First-principles data

According to DFT (r2SCAN), trigonal CrO6Rh2 in #162 has a states at the Fermi level of 0.35 per eV per atom.
At the DFT (r2SCAN) level, tetragonal AgAu4Ca2Si3 in #115 shows a nearest neighbours (Au–Si) of 2.37 Å, a nearest neighbours (Ag–Au) of 2.66 Å and a nearest neighbours (Ca–Au) of 3.26 Å.
According to r²SCAN+rVV10, tetragonal La2Pd2Te in #127 has a colour CIELAB (L*) of 73, a colour CIELAB (a*) of 5, a colour CIELAB (b*) of 4 and a colour CIELAB (C*) of 6.
According to DFT (r2SCAN), tetragonal AgPt3Si4Sr2 in #115 has a reflectance (450 nm) of 46 %, a reflectance (550 nm) of 59 %, a reflectance (633 nm) of 64 % and a reflectance (650 nm) of 64 %.